With GGA-PBEsol, we obtain for Ti$_3$Zn$_2$Al in P4/mmm a room-temperature resistivity of 27 μΩ-cm.
Calculations on Mo$_2$BGa in P6$_3$/mmc with DFT-LDA yield a computed band gap E$_g$ of 0.0 eV.
With r²SCAN, we obtain for FeIr$_3$ in P2/m a unit-cell parameter a of 4.636 Å, a unit-cell parameter b of 2.712 Å, a c of 4.648 Å, a crystal density of 18.97 g/cm3, a ⟨d$_{NN}$⟩ of 2.686 Å and a lattice angle β of the conventional cell of 108.7 °. In the lab, FeIr3 (chengdeite, Pm-3m) shows a density of 19.3 g/cm³ (X-ray density).
With r2SCAN+D3(BJ), we obtain for selenium trioxide in Pnna (remark: doubtful: it includes the strain energy of another functional's geometry) an enthalpy of formation of -0.3 eV per atom. In experiments on SeO3 (tetragonal, P-421c), the formation enthalpy is -167 kJ/mol.